Simulation summary

Within r²SCAN+rVV10, CuTaS3 in P21/m is found to have an absolute value of the nuclear quadrupole coupling constant of tantalum of 878 MHz and a highest Ta NQR frequency of 185 MHz.